Calculated properties

OsRuN4 (P2/m) (1 + 1 superlattice) was studied in HSE06, where its ΔHf equals 0.46 eV per atom.
Within PBEsol, CoIrPt2Cu2 (Cm) (2 + 2 superlattice) is found to have a ρ of 16.20 g/cm^3, an average nearest-neighbor distance ⟨dNN⟩ of 2.559 Å, a unit cell dimension a of 11.62 Å, a unit-cell edge length b of 2.665 Å, a lattice parameter c of 10.41 Å and a conventional unit cell angle β of 102.2 deg.
Si2SnGe (P-4m2) (3 + 3 superlattice) was studied in HSE06, where its calculated Eg equals 0.71 eV.
Within vdW-DF2, cubic perovskite LAO (remark: doubtful: it includes the strain energy of another functional's geometry) is found to have a ΔHf of -3.64 eV per atom. In experiments on LaAlO3 (perovskite, R-3c), the formation enthalpy is -1801.6 kJ/mol (298 K).
Within PBEsol, Ba2 Cu2 La2 S3 Se3 (P-1, triclinic) (SL with (m, n) = (2, 2)) is found to have a mh* (harmonic average over directions) of 1.375 m_0.
Cr5 Mo1 (Cmmm, orthorhombic) was studied in r²SCAN+rVV10, where its mean density of states in a window of roughly ±0.4 eV centred on EF equals 0.687 states/eV per atom.
Be1 Ga2 Te4 (I-4, tetragonal) was studied in PET-OMat-S+D3(BJ) (machine-learned potential), where its ΔHf equals -0.30 eV per atom.
Within LDA, Ba2Co3Rh3Pb4 (P6/mmm) (1 + 1 superlattice) (remark: doubtful) is found to have a total magnetic moment per atom of 0.09 μB/atom.
Within RPA@r²SCAN, Co1 Cr1 Ga1 (I4mm, tetragonal) (remark: doubtful: it includes the strain energy of another functional's geometry) is found to have a ΔHf of -0.05 eV per atom.
Within HSE06, Fe2 Ni2 Ta1 Zn1 (P-4m2, tetragonal) (SL with (m, n) = (2, 2)) (remark: doubtful: it includes the strain energy of another functional's geometry) is found to have a ΔHf of 0.03 eV per atom.
Within PBEsol, Ca1 In2 Mg4 O2 Sr1 (P4/mmm, tetragonal) (SL with (m, n) = (2, 2)) is found to have a mean density of states in a window of roughly ±0.4 eV centred on EF of 0.347 states/eV per atom.
Within r2SCAN, Ag2 Hf1 Sn4 Zr1 (P4mm, tetragonal) is found to have a ρ of 9.309 g/cm^3, an average nearest-neighbor distance ⟨dNN⟩ of 2.921 Å, a unit cell dimension a of 4.172 Å, a lattice parameter c of 9.841 Å and an Ag–neighbour distance averaged over the 12 closest atoms of 3.052 Å.
La2VWN4 (Pmma) (2 + 2 superlattice) was studied in HISS, where its mean density of states in a window of roughly ±0.4 eV centred on EF equals 0.266 states/eV per atom.
Within HSE06, Cr6 Cu1 Pt1 (Pm-3, cubic) (SL with (m, n) = (1, 1)) (remark: doubtful: it includes the strain energy of another functional's geometry) is found to have a ΔHf of 1.04 eV per atom.
Within TASK, B4 V1 W1 (Pmma, orthorhombic) (SL with (m, n) = (2, 2)) is found to have a mean density of states in a window of roughly ±0.4 eV centred on EF of 0.386 states/eV per atom.
Within GW (G0W0 from HSE06), lead(IV) sulfide (Pnnm, orthorhombic) is found to have a lowest photon energy hν with α ≥ 10 μm⁻¹ of 2.032 eV, a power reflection coefficient at 589 nm of 32.73 %, a refractive index at 589 nm of 3.523, a k at 589 nm of 0.701, a refractive index at 193 nm of 1.840 and a k at 193 nm of 1.748.